reaction Ni(tmeda)Cl$_{2}$* + AlH(CH$_{3}$)$_{2}$* → Ni(tmeda)Cl* + AlH(CH$_{3}$)$_{2}$Cl* on Al-terminated NiAl(100), tmeda: tetramethylethylenediamine by harmonic transition-state theory on r²SCAN+rVV10//rev-vdW-DF2 (remark: the same calculation in rev-vdW-DF2 missed its lab check on barriers; a bond is so stretched that an adsorbate may be little more than its pieces; the barrier may be far too high, as the path may not begin at the reactant's lowest pose; only an estimate, as no saddle converged) → log10 of the reverse rate constant in s⁻¹ at 300 °C, per site at unit coverages 9.5
CH$_{3}$C(O)CHC(CH$_{2}$)O* ⟶ CH$_{3}$C(O)CHCCH$_{2}$* + O* on a 15.3 nm⁻² Si-precovered, Si-terminated IrSi(011) surface (b < a < c), 1.57 nm² of surface per periodic cell by harmonic transition-state theory on rev-vdW-DF2 (remark: this method missed its lab check on clean surfaces' barriers; the surface itself rearranges; the barrier may be too high, as the path starts above the reactants' lowest state; the layer is metastable) → log10 of the reverse rate constant in s⁻¹ at 300 °C, per site at unit coverages -4.6
surface reaction SiH$_{2}$I$_{2}$_ad → SiH$_{2}$I_ad + I_ad on Si-terminated WSi$_{2}$(112) (tetragonal phase) in the presence of 6.4 coadsorbed Br per nm², 1.24 nm² of surface per periodic cell by harmonic transition-state theory on rev-vdW-DF2 (remark: this method missed its lab check on clean surfaces' barriers; the surface itself rearranges; the layer rearranges into a higher form than its reference, and a lower one may exist; the layer has a lower arrangement that the search missed) → log10 of the reverse rate constant in s⁻¹ at 300 °C, per site at unit coverages -0.6
SiH$_{3}$OC(CF$_{3}$)(CHC(CF$_{3}$)(O))* → hfac* + SiH$_{3}$* on Ir(111), hfac: hexafluoroacetylacetonate by harmonic transition-state theory on RPBE//rev-vdW-DF2 (remark: the path may rise further; it probably has a faster way to split; only an estimate, as no saddle converged; further bonds break past the saddle) → log10 of the reverse rate constant in s⁻¹ at 300 °C, per site at unit coverages 9.9, log10 of the reactive sticking probability at 300 °C -10.7
the reaction HI* → H* + I* on Si-terminated TaSi2(10-12) precovered with 7.9 Si per nm², 1.53 nm² cell by harmonic transition-state theory on r²SCAN+rVV10//rev-vdW-DF2 (remark: the same calculation in rev-vdW-DF2 missed its lab check on clean surfaces' barriers; the surface itself rearranges) → log10 of the reverse rate constant in s⁻¹ at 300 °C, per site at unit coverages 1.7
Al(N(CH$_{3}$)$_{2}$)(EtCp)(ads) → Al(EtCp)(ads) + N(CH$_{3}$)$_{2}$(ads) on RuAl(110) (mixed Al/Ru termination) by harmonic transition-state theory on RPBE//rev-vdW-DF2 → log10 of the reverse rate constant in s⁻¹ at 300 °C, per site at unit coverages 4.6
the reaction Si2H6* + Cl* → SiH3SiH2* + HCl* on Co/Si-terminated CoSi(100) precovered with 8.5 Cl per nm², 1.17 nm² cell by harmonic transition-state theory on optB88-vdW//rev-vdW-DF2 (remark: the same calculation in rev-vdW-DF2 missed its lab check on clean surfaces' barriers; the surface itself rearranges; the layer rearranges into a higher form than its reference, and a lower one may exist) → log10 of the reverse rate constant in s⁻¹ at 300 °C, per site at unit coverages 2.6
reaction Cu(dmap)2* → Cu(CH3N(CH2)CH2CH(CH3)O)(dmap)* + H* on Al/Cu-terminated θ-CuAl2(101), dmap: 1-dimethylamino-2-propoxide by harmonic transition-state theory on r²SCAN+rVV10//rev-vdW-DF2 (remark: the same calculation in rev-vdW-DF2 missed its lab check on barriers; the surface itself rearranges; it probably has a faster way to split) → log10 of the reverse rate constant in s⁻¹ at 300 °C, per site at unit coverages -3.7
elementary step *Hf(NH$_{3}$)Br$_{3}$ → *Hf(HBr)(NH$_{2}$)Br$_{2}$ on the Hf/N-terminated (100) surface of HfN by harmonic transition-state theory on rev-vdW-DF2 (remark: this method missed its lab check on barriers; a structure isn't fully relaxed; a bond is so stretched that an adsorbate may be little more than its pieces) → log10 of the reverse rate constant in s⁻¹ at 300 °C 7.4
the reaction AlH(CH3)2* → Al(CH3)2* + H* on Al/Rh-terminated RhAl(110) precovered with 5.9 Cl per nm², 1.01 nm² cell by harmonic transition-state theory on optB88-vdW//rev-vdW-DF2 (remark: the same calculation in rev-vdW-DF2 missed its lab check on clean surfaces' barriers; the layer rearranges into a higher form than its reference, and a lower one may exist) → log10 of the reverse rate constant in s⁻¹ at 300 °C, per site at unit coverages 12.7, log10 of the reactive sticking coefficient at 300 °C, neglecting site blocking by the layer 0.0
the reaction SiH2Cl2* → SiH2Cl* + Cl* on Si-terminated CoSi2(111) precovered with 3.4 (EtCp) per nm², 1.49 nm² cell by harmonic transition-state theory on rev-vdW-DF2 (remark: this method missed its lab check on clean surfaces' barriers; the layer rearranges into a lower form than its reference; the layer has a lower arrangement that the search missed; only an estimate, as no saddle converged) → log10 of the reverse rate constant in s⁻¹ at 300 °C, per site at unit coverages -0.2
Si$_{3}$H$_{8}$* + F* → SiH$_{3}$SiH$_{2}$SiH$_{2}$* + HF* on the Si-terminated (10$\bar{1}$1) surface of hexagonal MoSi$_{2}$ by harmonic transition-state theory on optB88-vdW//rev-vdW-DF2 (remark: the same calculation in rev-vdW-DF2 missed its lab check on barriers; a bond is so stretched that an adsorbate may be little more than its pieces; the surface itself rearranges) → log10 of the reverse rate constant in s⁻¹ at 300 °C, per site at unit coverages 3.1
reaction Pt(MeCp)(CH3)3* + O* → Pt(cyclo[C(CH2)CHCHCHCH])(CH3)3* + OH* on Pt(111) by harmonic transition-state theory on RPBE//rev-vdW-DF2 (remark: an adsorbate's ring lies on the surface, and has nearly left its metal) → log10 of the reverse rate constant in s⁻¹ at 300 °C, per site at unit coverages 6.0
reaction Ni(tmeda)Cl$_{2}$* + AlI$_{3}$* → Ni(tmeda)Cl* + AlClI$_{3}$* on Al-terminated Ni$_{2}$Al$_{3}$(10$\bar{1}$1), tmeda: tetramethylethylenediamine by harmonic transition-state theory on optB88-vdW//rev-vdW-DF2 (remark: the same calculation in rev-vdW-DF2 missed its lab check on barriers; an adsorbate has partly split; further bonds break past the saddle) → log10 of the reverse rate constant in s⁻¹ at 300 °C, per site at unit coverages 9.6
O-transfer step from adsorbed MoO$_{2}$I to the Mo(111) surface, MoO$_{2}$I* → MoOI* + O* by harmonic transition-state theory on rev-vdW-DF2 (remark: this method missed its lab check on barriers) → log10 of the reverse rate constant in s⁻¹ at 300 °C, per site at unit coverages 7.6
Si$_{3}$H$_{8}$* → SiH$_{3}$SiH$_{2}$SiH$_{2}$* + H* reaction on CO-precovered (6.2 CO/nm²) RuSi(110) of CsCl type with Ru/Si termination, 0.97 nm² of surface per periodic cell by harmonic transition-state theory on r²SCAN+rVV10//rev-vdW-DF2 (remark: the same calculation in rev-vdW-DF2 missed its lab check on clean surfaces' barriers) → log10 of the reverse rate constant in s⁻¹ at 300 °C, per site at unit coverages 3.4, log10 of the reactive sticking coefficient at 300 °C, neglecting site blocking by the layer 0.0